TiWRuCo (P4mm); LDA (VWN); DOS within ~0.2 eV of E_F: 0.875 states/eV per atom; average v_F: 2.981 10⁵ m/s; near-E_F spin polarization: -4.39 %; largest local magnetic moment (spin contribution): 0.374 μB
PtNi₂ (Cmcm); MEAM (force field); volume: 12.3 A^3/atom